First-principles data

We ran r2SCAN on r2SCAN+rVV10 geometries on an m-Hf0.5Zr0.5O2 (-111) slab in vacuum (P21/c, 5 cation layers) (Hf and Zr in alternate planes, bare) (remark: not checked against measurements) and found that its specific surface energy (mean of both faces) is 1.20 J/m2, its ΔE vs. bulk monoclinic (P21/c) is 328.3 meV per cation and its abs. face-to-face vacuum-level offset is 0.00 eV. We ran PBEsol on r2SCAN+rVV10 geometries on an m-ZrO2 (110) slab in vacuum (P21/c, 8 cation layers) (with 5 H2O taken up on each face per 39 Å² cell) (remark: the same calculation in r2SCAN+rVV10 missed its lab check) and found that its specific surface energy (mean of both faces, relative to the crystal and free H2O at 0 K) is -0.94 J/m2 and its reaction energy per H2O taken up by the bare film (negative if exothermic) is -1.113 eV. We ran r2SCAN on r2SCAN+rVV10 geometries on a polar o-phase (Pca21) HfO2 (100) film with 6 layers of metal ions and vacuum on both sides (polar axis c, with 1 H2O taken up on each face per 25 Å² cell) (remark: the same calculation in r2SCAN+rVV10 missed its lab check) and found that its specific surface energy (mean of both faces, relative to the crystal and free H2O at 0 K) is 0.44 J/m2 and its reaction energy per H2O taken up by the bare film (negative if exothermic) is -1.990 eV. We ran LDA on r2SCAN+rVV10 geometries on an unsupported (10-10) slab of corundum-type α-Al2O3 (space group R-3c) containing 12 cation layers (indexed on a 4.8 × 4.8 × 13.0 Å cell, with 3 NH3 taken up on each face per 62 Å² cell) (remark: not checked against measurements) and found that its specific surface energy (mean of both faces, relative to the crystal and free NH3 at 0 K) is 1.00 J/m2, its energy with respect to the bulk α phase (corundum, R-3c) and gas-phase NH3 at 0 K is 160.8 meV per cation and its reaction energy per NH3 taken up by the bare film (negative if exothermic) is -2.040 eV. We ran LDA on r2SCAN+rVV10 geometries on a free-standing (100) nanosheet of β-Ga2O3 (C2/m) containing 6 layers of cations (indexed on a 12.2 × 3.0 × 5.8 Å cell, bare) (remark: not checked against measurements) and found that its specific surface energy (mean of both faces) is 0.77 J/m2, its energy relative to the bulk β (C2/m) phase is 142.4 meV per cation and its abs. face-to-face vacuum-level offset is 0.00 eV. We ran LDA on r2SCAN+rVV10 geometries on the 8-cation-layer CeO2(110) slab (fluorite, Fm-3m) in vacuum (in-plane lattice relaxed, with areas as cut, bare) (remark: not checked against measurements) and found that its specific surface energy (mean of both faces) is 1.27 J/m2, its energy relative to the bulk cubic (fluorite, Fm-3m) phase is 412.8 meV per cation and its abs. face-to-face vacuum-level offset is 0.00 eV. When the (101) surface of Rh2Si (Pnma) (outer planes as cut: Si/Rh/Rh/Rh at depths of 0.0/0.2/0.5/0.7 Å, number 2 by rising energy of 2 such terminations, which differ deeper down, axes: 5.5 × 3.9 × 7.4 Å) is calculated with rev-vdW-DF2 (remark: not checked against measurements), the specific surface energy is 2.39 J/m2. When a freestanding rutile-type SnO2 (P42/mnm) nanosheet with (100) faces and a thickness of 6 cation layers (in-plane lattice relaxed, with areas as cut, bare) is calculated with one-shot HSE06 on r2SCAN+rVV10 orbitals and geometries (remark: not checked against measurements), the specific surface energy (mean of both faces) is 1.28 J/m2 and the total energy referenced to the bulk rutile structure (space group P42/mnm) is 404.0 meV per cation.